First-principles data

LC-ωPBE predicts that a Si dangling bond (backed by two C and one N) near the interface of nitrided SiO2 on 4H-SiC(11-20) (0.6 Å into the 4H-SiC from interface 1, total charge 0, reaction: Si• + HCl → Si-Cl + H) (remark: one path at one site in one model; the start is hardly a minimum; the reactants have a lower arrangement; the products have a lower arrangement; not checked against measurements) has a reaction energy of -0.42 eV. r2SCAN gives an As dangling bond backed by one As atom, one Ga atom and one In atom near the Al₂O₃ interface with the As-terminated (001) face of In₀.₅Ga₀.₅As (1.4 Å into the In0.5Ga0.5As from interface 2, the lower As-terminated (001) face of In0.5Ga0.5As against Al2O3, total charge +1, reaction: As-H + H in a bond of the channel → bare As + H2) (remark: one path at one site in one model; the bonds that change differ from those named; the reactants have a lower arrangement; the products have a lower arrangement; not checked against measurements) a reaction energy of 0.65 eV. HSE06 predicts that Si₄O₅N₂/Si(001) interface with a nearby oxygen vacancy (4.7 Å into the amorphous Si4O5N2 from interface 1, total charge 0, reaction: among the atoms of Si-Si + H2O, a step that breaks O-H and forms Si-H) (remark: one path at one site in one model; may include a change elsewhere in the stack; not checked against measurements) has a reaction energy of -3.32 eV. r²SCAN+rVV10 predicts that a Si dangling bond (backed by two N and one O) near the interface of Si2N2O on Si(001) (3.5 Å into the amorphous Si2N2O from interface 1, total charge 0, reaction: Si• + HCl → Si-Cl + H) (remark: one path at one site in one model; an end point may not be fully relaxed; the path dips below its start; the products have a lower arrangement; not checked against measurements) has a reaction energy of 0.11 eV. RPBE predicts that a regular In-O bond near the interface of amorphous HfO2 on amorphous In2O3 (0.5 Å into the amorphous In2O3 from interface 1, total charge 0, reaction: among the atoms of In-O + H2, a step that breaks In-O, In-O, In-O, In-O, In-O, In-O and H-H and forms In-O, In-O, In-O, In-H, In-H, In-O, In-O, In-O and O-H) (remark: one path at one site in one model; not checked against measurements) has a reaction energy of -0.31 eV. HISS predicts that an O vacancy near the interface of nitrided SiO2 on Si(001) (0.2 Å into the amorphous SiO2 from interface 1, total charge 0, reaction: Si-Si + H2 → Si-H + H-Si) (remark: one path at one site in one model; an end point may not be fully relaxed; the path dips below its start; not checked against measurements) has a reaction energy of -0.46 eV. HSE06 predicts that an O vacancy near the interface of amorphous Al2O3 on amorphous In3GaZn2O8 (2.6 Å into the amorphous In3GaZn2O8 from interface 1, total charge +1, reaction: H in the O vacancy → the vacancy + H on a nearby anion) (remark: one path at one site in one model; an end point may not be fully relaxed; the products have a lower arrangement; not checked against measurements) has a reaction energy of 0.03 eV. r2SCAN predicts that a regular Al-O bond near the interface of amorphous Al2O3 on β-Ga2O3(-201) (1.7 Å into the amorphous Al2O3 from interface 1, total charge 0, reaction: among the atoms of Al-O + H2, a step that breaks Al-O and forms Al-H) (remark: one path at one site in one model; an end point may not be fully relaxed; the path dips below its start; not checked against measurements) has a reaction energy of -0.19 eV. HISS gives a Ga dangling bond (backed by three N) near the interface of SiO2 on the polar faces of Al0.25Ga0.75N (0.6 Å into the Al0.25Ga0.75N from interface 1, the metal face, (0001), of Al0.25Ga0.75N against SiO2, total charge 0, reaction: among the atoms of Ga• + HF, a step that breaks O-H and forms O-H) (remark: one path at one site in one model; the reactants have a lower arrangement; not checked against measurements) a reaction energy of 0.42 eV. RPBE predicts that an N dangling bond bonded to two Si, close to the interface of Si₃N₄ on (001) Si (1.6 Å into the amorphous Si3N4 from interface 1, total charge 0, reaction: N-H + H′2 → N-H′ + HH′) (remark: one path at one site in one model; not checked against measurements) has a reaction energy of 0.00 eV. r2SCAN predicts that regular O atom near the a-HfO₂/a-InGaZnO₄ interface (3.3 Å into the amorphous HfO2 from interface 2, total charge +1, reaction: O-H → H on another O, sought towards the channel's middle) (remark: one path at one site in one model; the reactants have a lower arrangement; the products have a lower arrangement; not checked against measurements) has a reaction energy of -0.09 eV. HISS predicts that a threefold-coordinated Si atom with one dangling bond and three Si neighbours, near the interface between HfO₂ and Si(001) (0.6 Å into the Si from interface 1, the upper (001) face of Si against HfO2, total charge 0, reaction: among the atoms of Si• + HF, a step that breaks Si-Si, Hf-F and O-H and forms Si-F, Si-H and O-Hf) (remark: one path at one site in one model; an end point may not be fully relaxed; the path dips below its end; not checked against measurements) has a reaction energy of -0.09 eV. RPBE predicts that a 2Si+1Ga-backed N dangling-bond trap near Si₃N₄ on polar-face GaN (1.3 Å into the amorphous Si3N4 from interface 1, the Ga face, (0001), of GaN against Si3N4, total charge 0, reaction: N• + H2 → N-H + H) (remark: one path at one site in one model; the start was held apart, and is no minimum; the H2 is bound to the site; the released atom ends up bonded, not free; not checked against measurements) has a reaction energy of -0.44 eV. RPBE gives normal Al-O bond near the interface of a-Al₂O₃ on a-InGaZnO₄ (0.3 Å into the amorphous InGaZnO4 from interface 1, total charge 0, reaction: among the atoms of Al-O + HF, a step that breaks In-O, In-O, In-O, In-O, In-O, O-Al and O-H and forms In-F, In-O, In-O, In-O, In-O, O-Al and O-H) (remark: one path at one site in one model; may include a change elsewhere in the stack; not checked against measurements) a reaction energy of 0.25 eV. r2SCAN gives a regular Zn-O bond near the interface of amorphous Al2O3 on amorphous InGaZn4O7 (0.1 Å into the amorphous InGaZn4O7 from interface 2, total charge 0, reaction: Zn-O + H2O → Zn-OH + H-O) (remark: one path at one site in one model; the bonds that change differ from those named; an end point may not be fully relaxed; the path dips below its end; not checked against measurements) a reaction energy of 0.47 eV. HSE06 predicts that normal Hf-O bond near the interface of a-HfO₂ on a-InGa₃Zn₂O₈ (3.0 Å into the amorphous HfO2 from interface 1, total charge 0, reaction: Hf-O + H2 → Hf-H + H-O) (remark: one path at one site in one model; the reactants have a lower arrangement; the products have a lower arrangement; not checked against measurements) has a reaction energy of 0.08 eV.